Calculated properties

Q: What does r²SCAN+rVV10 give for tetragonal (P42/nmc) HfO2 with B on 12.5% of the cation sites and compensating vacancies on 3.12% of the O sites (stress-free, one quasi-random Hf28B4O62 cell) (remark: the tetragonal cell is distorted, and is tetragonal only on average)?
A: The mean Bader charge of B is 2.42 e, the mean Bader charge of Hf is 2.72 e and the mean Bader charge of O is -1.39 e.